Simulation summary

| Formula | Space group | Case | Theory | E_vac − EF [eV] |
|---|---|---|---|---|
| Al2Cu | P2/m | (001) surface, 19.7 Å film | r2SCAN | 4.34 |